First-principles data

bare Si(100), with buckled dimers (p(2×2)), surface Si atom (bonded to 3 Si, and to N of the adsorbate; 0.5 Å below the adsorbate-free surface's top heavy atom) beside intact adsorbed NH3, coverage 0.85 per nm² / HSE06 ΔSCF on r2SCAN+rVV10 geometries / core-level Si 2p3/2 binding energy (from the vacuum level of the adsorbate-free surface, calibrated to one measured line): 105.13 eV / core-level Si 2p3/2 binding-energy shift (relative to the substrate's own line): 0.84 eV
silylated SiO₂ (α-cristobalite, (101) face) with 2.4 –OSi(CH₃)₃ and 2.4 residual OH per nm², surface Si atom (bonded to 3 O, and to O of the adsorbate; 3.8 Å below the adsorbate-free surface's top heavy atom) beside adsorbed atomic O, adsorbed at an areal density of 0.61/nm² / HSE06 ΔSCF on r2SCAN+rVV10 geometries (remark: its lab check passed, but had no case like this; one of several forms of this termination; at best metastable, as a reacted form is lower; a bond of the surface opens) / core-level Si 2p3/2 binding energy (from the vacuum level of the adsorbate-free surface, calibrated to one measured line): 107.87 eV / core-level Si 2p3/2 binding-energy shift (relative to the substrate's own line): 0.00 eV